Calculated properties

* unsupported (010) nanosheet comprising 6 cationic layers of orthorhombic Pca21-HfO2, polar axis [001], NH3-covered surfaces (1 NH3/26 Å² each): HSE06 on r2SCAN+rVV10 geometries (remark: not checked against measurements; the bare film is only metastable) average adsorption energy E_ads per NH3 molecule, referenced to the clean slab (negative if favourable) -1.436 eV